We ran rev-vdW-DF2//r²SCAN+rVV10 on the reaction Mo(PhEt)2 → C16H19Mo* + H* (by C-H scission; Mo(PhEt)2 = bis(ethylbenzene)molybdenum) at a full inhibitor layer of trimethoxy(propyl)silane (bound by Si(nPr)(OMe)3 → SiC5H13O2* + CH2O* + ½ H2; 2.0 per nm²) on bare Mo(110) (1.54 nm² cell) (remark: not checked against measurements; an unconfirmed saddle) and found that its transition-state energy (relative to the separated reactants) is 0.70 eV, its activation barrier (from the adsorbed state) is 1.45 eV and its shift of the transition-state energy by the inhibitor (inhibited less uninhibited surface, each at its best site) is 3.79 eV.
When F on O's site next to Li on Zn's site in InGaZnO4 (space group P2/m) (Ga and Zn ordered in rows, charge +2, spin 1, on the O site with 3 In and 1 Zn at a mean 2.12 Å, about C1 symmetry, nucleus: Zn with 4 O at 1.93 to 1.99 Å, 2.55 Å from the atom with the most spin) is calculated with r²SCAN on HSE06 geometries, the quadrupole coupling eQVzz/h of ⁶⁷Zn is -6.01 MHz and the net spin on the atom (in its Voronoi cell) is 0.022 electrons.
We ran r²SCAN-D4//PBE0-D3(BJ) on the gas-phase reaction SiF2Cl2 → SiF2Cl + Cl and found that its bond dissociation enthalpy at 298 K is 468.6 kJ/mol.
We ran DFT-r2SCAN on Pd (space group Fm-3m) (under [110] uniaxial tensile stress) (remark: a lower, probably false magnetic state was set aside; run without spin, though a magnetic state lies lower at the highest stress) and found that its lowest phonon frequency (over a small supercell's wavevectors without the translations, negative if imaginary, at 8.8% tensile strain) is 1.70 THz.
We ran scalar-relativistic MP2 on the isolated neutral O–Ar diatomic system (most stable electronic state found, E = 0 for the dissociated atoms) (remark: not checked against measurements) and found that its interaction energy (0.35 Å apart) is 957.8 eV, its interaction energy (0.4 Å apart) is 693.7 eV, its interaction energy (0.45 Å apart) is 520.9 eV, its interaction energy (0.5 Å apart) is 400.6 eV, its interaction energy (0.6 Å apart) is 234.5 eV and its interaction energy (0.7 Å apart) is 131.9 eV.
We ran PBEsol at r²SCAN's lattice on B_Si-Te_Si in Si (charge +1, C3v symmetry, local vibrational mode: the only one, 2-fold degenerate) and found that its harmonic wavenumber (64-site cell, one k-point) is 642 cm-1.
We ran r²SCAN+rVV10 + harmonic transition-state theory on an N vacancy near the interface of h-BN on monolayer WSe2 (1.9 Å into the h-BN from interface 1, total charge +2, reaction: H in the N vacancy → the vacancy + H on a nearby anion) (remark: one path at one site in one model; only H's modes are counted; no tunnelling; not checked against measurements) and found that its kinetic isotope effect on the forward rate, hydrogen over deuterium (at 125 °C) is 1.6, its kinetic isotope effect on the forward rate, hydrogen over deuterium (at 400 °C) is 1.5, its kinetic isotope effect on the reverse rate, hydrogen over deuterium (at 125 °C) is 4.6 and its kinetic isotope effect on the reverse rate, hydrogen over deuterium (at 400 °C) is 2.5.
When Co solute at the (10-13)[1-210] STGB in hcp Ru (on Ru sites, solute coverage 2.25 atoms/nm²) is calculated with DFT-r2SCAN (remark: the functionals differ on the solute's moment), the magnetic moment of the Co solute is 1.64 μB.
When the isolated neutral Be–Ni diatomic system (head-on impact, CM-frame energies, lowest electronic state obtained) is calculated with scalar-relativistic PBE0 (remark: not checked against measurements), the distance of closest approach (at 1 eV) is 1.381 Å, the distance of closest approach (at 3 eV) is 1.262 Å, the distance of closest approach (at 10 eV) is 1.067 Å, the distance of closest approach (at 30 eV) is 0.865 Å, the distance of closest approach (at 100 eV) is 0.654 Å and the distance of closest approach (at 300 eV) is 0.4658 Å.
We ran ωB97M-V//r²SCAN+rVV10 on AlMe2Cl adsorbed on fluorinated monoclinic HfO2(001), with 7.6 bridging F per nm² (0.95 intact molecules per nm²) (remark: not checked against measurements; one of several forms of this termination; counts from the monomer, though the vapour can be largely dimers; the surface is metastable, as it has a lower form) and found that its adsorption energy (negative if bound) is -2.20 eV.
When thermal ALD of CuAl2 on Al-terminated θ-CuAl2(001) from Cu(hfac)(vtms), then AlH(CH3)2 (doses: 10 Pa for 2 s then 100 Pa for 10 s, with 5 s purges, hfac: hexafluoroacetylacetonate, vtms: vinyltrimethylsilane, SiC5H12) is calculated with a mean-field microkinetic model on RPBE//rev-vdW-DF2 (worse than guessing on published processes) (remark: this model missed its lab check; the model has no sink for the precursor's carbon, so any that stays limits growth; some by-products' volatility is assumed; saturation is unsure, as dense layers rebuild the surface; no growth of CuAl2, with solid C favoured; that may be false, as this functional puts deposition too far uphill; the co-reactant alone keeps depositing its own metal), the net Al growth per cycle (100 °C) is 0.00 atoms/nm² and the net Cu growth per cycle (100 °C) is 0.00 atoms/nm².
We ran DFT-r2SCAN on the Zr-C pair (Zr on Cu's site and interstitial C) in Cu (space group Fm-3m) (108-site supercell, 2.42 Å apart, sharing 3 host neighbours, C beside 6 Cu) and found that its shortest C-Cu distance is 1.92 Å.
We ran DFT-r2SCAN on the γ-line for a rigid shift of 1/2[11-1] on the (011) plane of In (space group I4/mmm) (remark: not checked against measurements) and found that its unstable stacking fault energy (relaxed only along the normal) is 47.6 mJ/m², its fraction of the slip at the energy's maximum (relaxed only along the normal) is 0.4 and its greatest restoring stress (relaxed only along the normal) is 0.60 GPa.
When the reaction B-O + H2 → B-H + H-O of one molecule with one B-O bond in borophosphosilicate glass with a 3:2:14 molar ratio of boron to phosphorus to silicon (model composition Si₂₈B₆P₄O₇₅) (single representative site, bond length 1.35 Å, bond angle 149° at the leaving O, nearest neighbors 3 O for the attacked B and 1 B and 1 Si for the leaving O) is calculated with r²SCAN+rVV10 (remark: not checked against measurements; the glass is a bond-switching model), the energy of the molecule beside the bond before it reacts (relative to the free gas and the empty glass) is -0.11 eV.
When a Ga atom (bonded to 4 O at 1.82 to 1.86 Å) in amorphous In-Ga-Zn oxide (In:Ga:Zn = 5:1:3) (defect-free, quenched sample 3) is calculated with LAK on r²SCAN geometries (remark: such values missed their lab check; a learned potential made the glass), the quadrupole coupling C_Q of ⁷¹Ga is -11.2 MHz.
We ran r²SCAN+rVV10 on single Au atom on free-standing monolayer 1H-WS₂ with a V_WS6 vacancy complex (one W and its six S neighbours missing) (adatom binding site, substrate supercell of 74 atoms) and found that its highest filled level relative to the vacuum (on the atom's side) is -5.72 eV and its lowest empty level relative to the vacuum (on the atom's side) is -5.52 eV.